hafnium tantalum niobium carbide (HfTaNbC3) (No. 156)
functional: DFT-r2SCAN
formation energy from the elements: -0.88 eV per atom

Cd2Zn2Se2TeS (No. 156), (2+2) SL
functional: DFT-PBEsol
m_e*: 0.08 m₀